At the RPBE//rev-vdW-DF2 level, the reaction CH3NCH2* → CH3NCH* + H* on Ni(111) shows a forward barrier E_a,fwd, referenced to the adsorbed reactant of 0.31 eV and a transition-state energy relative to the gas-phase reactant of 0.05 eV.
At the r2SCAN+rVV10//rev-vdW-DF2 level, the reaction SiClI* → SiCl* + I* on Sc/Si-terminated ScSi(010) (axes c < a < b) (remark: the same calculation in rev-vdW-DF2 missed its lab check) shows a forward barrier E_a,fwd, referenced to the adsorbed reactant of 0.28 eV.